Computed values

## SrZnSi (#194)
PBEsol results
charge-current spin polarization P_j (majority spin positive): 0.0 %

## BiCuO2 (#166)
HSE06 results
ΔH_f: -0.79 eV/atom

## MoPt (#51)
PBEsol results
ρ_el-ph (T = 300 K, lowest-resistivity direction): 15.57 uOhm cm
resistivity anisotropy ρ_max/ρ_min: 2.32
phonon-limited electrical resistivity at 77 K from the Ziman formula: 2.62 uOhm cm
phonon-limited TCR at room temperature: 0.37 % per K
Drude transport lifetime τ_tr at room temperature: 9.2 fs
unscreened plasma energy ħω_p calculated with the PBEsol functional: 5.12 eV

## MgCdGeSe4 (Imma)
r2SCAN results
atomic volume: 24.4 A^3/atom